Ge3Si [Cm], neutral Ge vacancy (site 6 of 9), 36-atom cell / GFN1-xTB (tight binding) / theoretical HOMO-LUMO gap 0.000 eV
Ga₃Al₂PAs₄ [Cm, No. 8], neutral P-on-Al antisite defect (P_Al) (next to 1 As and 3 P), 30-site supercell / DFT-PBEsol (remark: doubtful: it relaxed to a cell whose proportions differ from the given one's by over 8%) / theoretical HOMO-LUMO gap 0.198 eV
SiGe [R3m, No. 160], C atom occupying a Ge lattice site (C_Ge) (next to 1 Ge and 3 Si), 25% C-doped / DFT-PBE / theoretical HOMO-LUMO gap 0.000 eV
CrSiTe3 [R-3], Ga substituting for Si, 1 in 6 / PBE+D3(BJ) (remark: doubtful: the moment doesn't fit the electron count, so bands are partly filled on this k-mesh) / theoretical HOMO-LUMO gap 0.000 eV
Si5Ge3 [P-43m], N substituting for Si (next to 3 Ge and 1 Si), 1 in 20 / DFT-PBEsol / theoretical HOMO-LUMO gap 0.000 eV
γ-Ge₃N₄ [Fd3̄m, No. 227], neutral Ge-site vacancy (V_Ge) (4-fold site), 28-site supercell / HSE06@PBE / theoretical HOMO-LUMO gap 1.280 eV
pilsenite (Bi4Te3) [R-3m] / r²SCAN+D3(BJ) / theoretical HOMO-LUMO gap 0.045 eV
Ge₂Si₃ [P1̄, No. 2], neutral Si-site vacancy (V_Si) (site 3 of 3), 30-site supercell / RPBE / theoretical HOMO-LUMO gap 0.000 eV